Task: estimate the rev-vdW-DF2 result for the transition-state structure for F diffusing into the Mo(111) slab (Γ_F = 9.7 nm⁻² (5 atoms per cell), only the most weakly bound adatom displaced, between the most stable site 0–2.15 Å deep and the most stable site 2.15–4.3 Å deep).
Answer: signed vertical distance of F above the clean slab's top atoms -3.18 Å, nearest F–Mo separation 2.00 Å, distance from F to its nearest F neighbor in the adlayer 4.82 Å and Bader charge on F -0.83 e

Q: What does rev-vdW-DF2 give for the activated complex for fluorine diffusion into the (0001) face of Ti5Si3 terminated by silicon and titanium (θ_F = 10.4 nm⁻² (5 atoms/cell), least-bound adatom between its lowest on-surface minimum and its lowest subsurface minimum at depth ≤ 2.15 Å, rest of the adlayer still adsorbed)?
A: The signed vertical distance of F above the clean slab's top atoms is 0.56 Å, the nearest F–Ti separation is 1.94 Å, the d(F–nearest F) is 2.38 Å, the distance from F to its nearest F neighbor in the adlayer is 2.38 Å and the Bader charge on F is -0.78 e.

Q: What does rev-vdW-DF2 give for atomic F on the Si-terminated hexagonal MoSi2(10-11) surface (weakest-bound of 7 F_ads per cell (9.8 nm⁻²), lowest-energy site, the rest coadsorbed) (remark: metastable, as a structure with a displaced host atom lies lower)?
A: The signed vertical distance of F above the clean slab's top atoms is 1.26 Å, the nearest F–Si separation is 1.65 Å, the distance from F to its nearest F neighbor in the adlayer is 2.89 Å and the Bader charge on F is -0.83 e.

Q: What does rev-vdW-DF2 give for an adatom of fluorine on the (111)-oriented platinum surface (weakest-bound of 2 F_ads per cell (4.2 nm⁻²), lowest-energy site, the rest coadsorbed)?
A: The signed vertical distance of F above the clean slab's top atoms is 2.00 Å, the nearest F–Pt separation is 1.97 Å, the distance from F to its nearest F neighbor in the adlayer is 3.16 Å and the Bader charge on F is -0.49 e.

Task: estimate the rev-vdW-DF2 result for the transition-state structure for F diffusing into the Ru(0001) slab (the most weakly bound atom of an adsorbed layer of 5.2 F atoms/nm² (3 per cell), with the others left on the surface, between its most stable site on the surface and that 2.15 to 4.3 Å deep) (remark: the saddle leads to a state with a displaced host atom; the saddle leads to a state with another adatom moved).
Answer: signed vertical distance of F above the clean slab's top atoms -1.29 Å, nearest F–Ru separation 1.96 Å, distance from F to its nearest F neighbor in the adlayer 3.82 Å and Bader charge on F -0.69 e

Q: What does rev-vdW-DF2 give for the activated complex for fluorine diffusion into the (010) face of NiSi terminated by nickel and silicon (axes b < a < c, the most weakly bound atom of an adsorbed layer of 5.2 F atoms/nm² (3 per cell), with the others left on the surface, between its most stable site on the surface and that up to 2.15 Å deep) (remark: the saddle leads to a state with a displaced host atom)?
A: The signed vertical distance of F above the clean slab's top atoms is -1.75 Å, the nearest F–Si separation is 1.70 Å, the distance from F to its nearest F neighbor in the adlayer is 4.51 Å and the Bader charge on F is -0.91 e.